DFT results

* Al2CO in Ima2, (100) surface, 7.9 Å film: PBEsol+D3(BJ) (remark: doubtful: it includes the strain energy of another functional's geometry) surface energy 2.08 J m-2
* ZnSnAsP (010) surface in #9, 4.1 Å film: DFT (LDA) (remark: doubtful: it includes the strain energy of another functional's geometry) surface energy 0.68 J m-2